{"compound": "GeSi₃Ti₂W₂", "space_group": "Pm, monoclinic", "method": "DFT-PBE", "remark": "doubtful: it includes the strain energy of another functional's geometry", "heat of formation [eV per atom]": -0.2}